Computed values

formula; symmetry; case; functional; result
InAl7N8; Cm; Ni on In's site, an ordered alloy; r2SCAN meta-GGA; "shortest Ni–N bond length, q = +2 1.85 Å; displacement of Ni from the lattice site in charge state +2 0.04 Å; shortest Ni–N bond length, q = +1 1.88 Å; displacement of Ni from the lattice site in charge state +1 0.01 Å; shortest Ni–N bond length, q = 0 1.93 Å; displacement of Ni from the lattice site in charge state 0 0.01 Å"
GaAl7N8; Cm; nickel in an interstitial position, alloy with ordered site occupancies; DD-RSH-CAM; "shortest Ni–N bond length, q = +2 2.05 Å; shortest Ni–N bond length, q = +1 2.02 Å; shortest Ni–N bond length, q = 0 1.89 Å; shortest Ni–N bond length, q = -1 1.84 Å; shortest Ni–N bond length, q = -2 1.83 Å"